- AuCuSeS₃ in P2₁/m: r2SCAN calculated least direct gap 0.97 eV, calculated band gap with spin-orbit coupling 0.55 eV
- NaCa₂AcS₄ (sodium calcium actinium sulfide) in P2/m: HSE06 calculated least direct gap 2.72 eV, calculated band gap with spin-orbit coupling 2.71 eV, calculated least direct gap with spin-orbit coupling 2.71 eV
- Cs2UF6 in Immm: r2SCAN+U calculated least direct gap 1.98 eV, calculated band gap with spin-orbit coupling 1.76 eV
- PdF₂ (palladium(II) fluoride) in P2₁/c: HSE06 calculated least direct gap 2.91 eV, calculated band gap with spin-orbit coupling 2.80 eV
- scheelite-type sodium perrhenate: HSE06 calculated least direct gap 5.14 eV, calculated band gap with spin-orbit coupling 5.09 eV, calculated least direct gap with spin-orbit coupling 5.09 eV
- C₂₄H₃₆CoN₂O₈ in P1: r2SCAN+rVV10 calculated least direct gap 1.94 eV
- Pr3ReO8 in P21/c: HSE06 (remark: 4f levels left out) calculated least direct gap 3.13 eV, calculated band gap with spin-orbit coupling 3.01 eV, calculated least direct gap with spin-orbit coupling 3.01 eV
- Cs2K2IrO6 in C2/m: r2SCAN calculated least direct gap 0.15 eV